Li4NF (I41/a)
functional: PET-MAD-S 1.6 (machine-learned potential)
formation energy per atom: -1.35 eV per atom

BaSnS2, (010) film, about 12 Å thick, with Pb for the outermost Ba
functional: GGA-PBEsol
mean nearest-neighbour distance: 2.641 Å
vertical height h between the lowest and highest atoms: 8.760 Å
nearest-neighbour distance from a substitution site to the rest of the slab: 2.667 Å

SnSi5N8 (Pm)
functional: PET-OMat-S (machine-learned potential)
formation energy per atom: -0.83 eV per atom

Janus PtSSe (P3m1), sheet, 1 layer
functional: PBE+D3(BJ)
mean nearest-neighbour distance: 2.444 Å
vertical height h between the lowest and highest atoms: 2.580 Å
a-axis lattice constant: 3.619 Å

EuGe2-type CaSi2, neutral Si monovacancy (VSi), 27-atom simulation cell
functional: GGA-PBEsol
near-Fermi-level density of states (DOS, window half-width ≈ 0.4 eV): 0.318 states/eV per atom

Te11Se (C2), (001) face, 5.9 Å thin film
functional: GGA-PBEsol
conduction band minimum below the vacuum level: 4.92 eV

FeSe (P4/nmm), ultrathin sheet, 1 layer thick
functional: DFT-LDA
remark: doubtful
energy of cleavage: 0.40 J/m²

Ta2VC3 (I4/mmm), (110) face, 4.4 Å thin film
functional: GGA-PBE
work function: 3.47 eV

Hg8SeSTe6 (Amm2)
functional: PET-OMat-S (machine-learned potential)
volume per atom: 34.8 Å^3/atom

SnC (P63mc), N at the C position (NC) (site 2 of 3), 1 out of 24
functional: r²SCAN
energy of substitution: -0.21 eV

MnFeNi (I4mm), (110) face, 6.9 Å thin film
functional: MEAM (force field)
γ_surf: 1.94 J/m²

SnPbSeTe (P4/nmm), neutral Cu at an interstitial site (Cu_i), 32-atom simulation cell
functional: rev-vdW-DF2
maximum atomic displacement in the host lattice: 0.150 Å

NbMoN2 (P-6m2)
functional: PET-OMAD-S (machine-learned potential)
formation energy per atom: -0.94 eV per atom

In2Ga2AlAs5 (Cm), (010) face, 4.1 Å thin film
functional: SCAN
ionization potential: 5.45 eV

TaCoW2 (F-43m), neutral W monovacancy (VW) (next to 4 Co and 4 W), 32-atom supercell, referenced to the pure elements
functional: PET-OMat-S (machine-learned potential)
remark: not the ground state
defect formation enthalpy ΔHf: 2.39 eV

FeAl (Pm-3m), (110) surface, 8.2 Å film
functional: optB86b-vdW
near-Fermi-level density of states (DOS, window half-width ≈ 0.2 eV): 0.999 states/eV per atom
degree of spin polarisation around EF: -57.70 %
largest single-site spin moment (m_max): 2.066 μ_B

SiGe (Pmma), (100) face, d_slab = 4.0 Å, hydrogen termination
functional: HSE06@PBE
ionization potential: 5.43 eV

BeCd2SSe2 (Imm2)
functional: GGA-PBEsol
remark: doubtful
hole effective mass (harmonic mean over directions): 0.281 m0

Ba2PbAs2 (Cmc21)
functional: GGA-PBEsol
isotropic shear modulus μ (Hill approximation): 15.65 GPa
E_VRH: 40.53 GPa

Ta2N (P-31m), (10-10) surface, 9.1 Å film
functional: GGA-PBEsol
mean nearest-neighbour distance: 2.091 Å
slab thickness d between the centres of the outermost atoms: 7.596 Å
shortest interatomic contact: 1.998 Å

barite-type BaSeO4, (100) face, 9.2 Å thin film
functional: GGA-PBE
conduction band minimum below the vacuum level: 2.18 eV

tetragonal CuMnAs, neutral As monovacancy (VAs), 24-atom supercell, referenced to the pure elements
functional: MACE-MPA-0 (machine-learned potential)
defect formation enthalpy ΔHf: 1.36 eV

rock-salt HfN (Fm-3m)
functional: DFT-LDA
B0: 309 GPa
measured: bulk modulus = 306 GPa (rock salt, from single-crystal elastic constants)

MgCdTe2 (R3m), (11-20) surface, 9.3 Å film
functional: GGA-PBEsol
γ_surf: 0.34 J/m²